{"compound": "Y3CuZnAg", "space_group": "I4/mmm", "method": "vdW-DF3-opt1", "remark": "doubtful: the k-mesh, or the interpolation on it, may be too coarse", "mixing enthalpy with respect to P4/mmm Y3CuZn2 and P4/mmm Y3CuAg2 [meV atom⁻¹]": 5.228}